Calculations on Al₁₃Zn₇Zr₆ (space group Cmmm) with DFT (r2SCAN) yield a shear modulus of 74 GPa and a Young's modulus of 181 GPa. Calculations on Mg₄KTe₄I (space group P2₁3) with r²SCAN+rVV10 yield a shear modulus of 12 GPa and a Young's modulus of 31 GPa.